DFT results

Formula  Symmetry  System  Method  B0 [GPa]
Lu3O4I  P4/mmm  on the lattice of Lu3O4At  PET-MAD-S 1.6 (machine-learned potential)  60